At the DD-RSH-CAM level, Ba on Ta's site in ferroelectric LiTaO3 [R3c] shows a distance from the Ba atom to its nearest neighbour, O (charge -3) of 2.35 Å and a displacement of the Ba atom from the lattice site (charge -3) of 0.36 Å.